DFT results

O2 as a molecular interstitial in an amorphous InGaZnO4 model obtained by cooling at 3 K ps⁻¹, charge -1, as a superoxide ion, with O bonded to Zn at 2.18 Å, Ga at 2.33 Å, and O bonded to In at 2.31 Å, In at 2.38 Å / r²SCAN (remark: a learned potential made the glass) / length of the O-O bond: 1.324 Å / highest local vibrational mode frequency of the defect (harmonic, frozen host): 1135 1/cm / average Bader charge of those O atoms: -0.42 e
molecular O2 at an interstitial site in a-In-Ga-O (In:Ga atomic ratio 2:1), charge 0, as a triplet O2 molecule, with O bonded to Ga at 2.33 Å, and O bonded to In at 2.41 Å / r²SCAN (remark: a learned potential made the glass) / length of the O-O bond: 1.226 Å / highest local vibrational mode frequency of the defect (harmonic, frozen host): 1423 1/cm / average Bader charge of those O atoms: -0.11 e
interstitial O in amorphous In-Ga-Zn oxide (In:Ga:Zn = 1:4:1), charge 0, as a peroxide ion, with O bonded to Ga at 1.85 Å, and O bonded to Ga at 1.87 Å, Ga at 2.26 Å / r²SCAN (remark: a learned potential made the glass) / length of the O-O bond: 1.481 Å / highest local vibrational mode frequency of the defect (harmonic, frozen host): 900 1/cm / average Bader charge of those O atoms: -0.70 e
interstitial O in amorphous In-Ga-Zn oxide (In:Ga:Zn = 1:3:2), charge 0, as a peroxide ion, with O bonded to Ga at 1.87 Å, Zn at 2.13 Å, In at 2.46 Å, and O bonded to In at 2.18 Å, In at 2.26 Å / r²SCAN (remark: a learned potential made the glass) / length of the O-O bond: 1.503 Å / highest local vibrational mode frequency of the defect (harmonic, frozen host): 844 1/cm / average Bader charge of those O atoms: -0.71 e
peroxide O-O bond arising from self-trapping of holes (net charge +2) in the amorphous In2O3 network, charge +2, as a peroxide ion, with O bonded to In at 2.16 Å, In at 2.22 Å, and O bonded to In at 2.16 Å, In at 2.45 Å, In at 2.52 Å / r²SCAN (remark: a learned potential made the glass; the holes would rather be in the valence band) / length of the O-O bond: 1.514 Å / highest local vibrational mode frequency of the defect (harmonic, frozen host): 816 1/cm / average Bader charge of those O atoms: -0.71 e